First-principles data

HSE06-D3(BJ)//r²SCAN+rVV10 with a ωB97M-V cluster correction predicts that the reaction O-Pd(acac)* + N2H4 → O-Pd(NHNH2)* + Hacac (co-reactant's ligand exchange; following O-H* + Pd(acac)2 → O-Pd(acac)* + Hacac; the grafted Pd is bonded to one O and one OH of the surface) on α-cristobalite SiO2(101) with 4.9 single silanols per nm² (1.63 nm² cell) (remark: r2SCAN+rVV10 missed its lab check on barriers; a barrierless path may exist) has an E(TS) − E(adsorbed reactants) of 1.68 eV, a ΔE‡ relative to separated reactants of 0.02 eV and a reverse energy barrier from the product state before desorption of 0.01 eV.